{"compound": "titanium tantalum carbide (Ti2TaC2)", "space_group": "C2/c, #15", "method": "DFT-r2SCAN", "net magnetic moment μ [μ_B/atom]": 0.0}
{"compound": "Cd2Ge2AsP3", "space_group": "C2, #5", "method": "DFT-r2SCAN", "net magnetic moment μ [μ_B/atom]": 0.0}
{"compound": "barium vanadium oxide (Ba3V2O8)", "space_group": "R-3m, #166", "method": "DFT-r2SCAN", "net magnetic moment μ [μ_B/atom]": 0.0}
{"compound": "ZrCuSiAs", "space_group": "P4/nmm", "method": "DFT-r2SCAN", "net magnetic moment μ [μ_B/atom]": 0.0}
{"compound": "scandium titanium arsenide (ScTiAs)", "space_group": "P4/nmm, #129", "method": "DFT-r2SCAN", "remark": "the magnetic order is undecided", "net magnetic moment μ [μ_B/atom]": 0.0}
{"compound": "Ga4SiO8", "space_group": "C2/m", "method": "DFT-r2SCAN", "net magnetic moment μ [μ_B/atom]": 0.0}
{"compound": "Cu2TeCl", "space_group": "I-42d, #122", "method": "r2SCAN+rVV10", "net magnetic moment μ [μ_B/atom]": 0.0}
{"compound": "strontium phosphide (SrP3)", "space_group": "C2/m, #12", "method": "r2SCAN+rVV10", "net magnetic moment μ [μ_B/atom]": 0.0}
{"compound": "yttrium hafnium nitride (Y5Hf3N8)", "space_group": "R-3m, #166", "method": "DFT-r2SCAN", "net magnetic moment μ [μ_B/atom]": 0.0}
{"compound": "ZrIrGe", "space_group": "Pnma", "method": "DFT-r2SCAN", "net magnetic moment μ [μ_B/atom]": 0.0}
{"compound": "V6Ga2H", "space_group": "I4/mmm", "method": "DFT-r2SCAN", "net magnetic moment μ [μ_B/atom]": 0.0}
{"compound": "calcium silver silicide (CaAgSi2)", "space_group": "Cmcm, #63", "method": "DFT-r2SCAN", "net magnetic moment μ [μ_B/atom]": 0.0}